Computed values

Within hybrid DFT (HSE06), substitutional iron on the germanium site (Fe_{Ge}) in tetragonal GeO2 (minimum-energy configuration at every charge state) (remark: the supercell may bias an open shell's anisotropy; not checked against measurements) is found to have a dE_f/dε for biaxial strain in the (001) plane, tension positive, q = 0 of 50 meV/% and a ∂E_form/∂ε for [100] uniaxial loading with free lateral relaxation, tensile strain positive, charge 0 of 14 meV/%.
Within HSE06 on r²SCAN geometries, an H atom (neighbours Zn at 1.75 Å (which has 3 O), In at 1.85 Å (3 O); nearest O at 2.27 and 2.63 Å) at an O vacancy with one H 2.2 Å away (charge 0; as H on metal; the missing O was bonded to 2 In and 1 Ga; the metals nearest to the vacant site are In at 1.7 Å, Ga at 1.9 Å, In at 2.9 Å, Zn at 3.2 Å and In at 3.4 Å) in amorphous multicomponent oxide with In, Ga and Zn cations in a mole ratio of 3:1:1 (remark: not checked against measurements; a learned potential made the glass; it may ionize in a larger cell; this form is never the stable one in HSE06) is found to have a one-third of the trace of the ¹H hyperfine tensor of 239 MHz, a principal hyperfine parameter Aii of ¹H (smallest in magnitude) of 235 MHz, a second-strongest principal hyperfine coupling to the hydrogen-1 nucleus of 238 MHz and a principal value of A(¹H) with the largest magnitude of 245 MHz.
(Zn, Ge)-codoped GaN in the rocksalt structure (12.5% and 12.5% of cation sites, respectively) (relaxed lattice parameters and positions (zero stress), one Ga36Zn6Ge6N48 SQS, no configurational averaging) was studied in DFT (PBEsol) (remark: not checked against measurements), where its a lattice parameter equals 4.229 angstrom.
Within DFT (r2SCAN), Mn on Al's site in Ga3AlP4 (P-43m) (an ordered alloy) is found to have a QTAIM charge of the Mn atom with the defect in the +1 charge state of 0.98 e, a QTAIM charge of the Mn atom with the defect in the 0 charge state of 1.01 e and a QTAIM charge of the Mn atom with the defect in the -1 charge state of 1.00 e.
Within PBEsol on r²SCAN geometries, solute Zn atoms in MoC (P-6m2) (chemical-potential range limited by precipitation of the pure elements or by vacancies forming spontaneously, without other compounds as competing phases) (remark: not checked against measurements) is found to have an equilibrium interstitial diffusion activation energy Q in the Mo-rich limit, measured from its lowest-energy site of 4.24 eV and an equilibrium interstitial diffusion activation energy Q in the C-rich limit, measured from its lowest-energy site of 4.69 eV.
the reaction ZrF* → Zr* + F* on Al-terminated D023-ZrAl3(110) was studied in rev-vdW-DF2 (remark: this method puts whole depositions too far uphill), where its ΔE_rxn (species adsorbed separately) equals 0.70 eV.
Within DFT (r2SCAN), a Zn atom (bonded to 5 O; 3.77 Å from the defect) at interstitial H (charge +1; as a hydroxyl; nearest metals Zn at 2.5 Å, In at 2.5 Å, In at 2.8 Å, In at 2.9 Å and Ga at 2.9 Å) in amorphous multicomponent oxide with In, Ga and Zn cations in a mole ratio of 3:1:2 (remark: such values missed their lab check; a learned potential made the glass) is found to have a C_Q (e²qQ/h) of ⁶⁷Zn of 27.4 MHz and a η (EFG) of 0.71.
Within RPBE on r²SCAN geometries, vacancy-assisted yttrium migration in MoP (P-6m2) (replacing molybdenum, with a molybdenum-site vacancy as its partner) (remark: the same calculation in r2SCAN missed its lab check; a structure wasn't relaxed in its final electronic state) is found to have an activation energy of diffusion at a fixed vacancy concentration of 3.58 eV.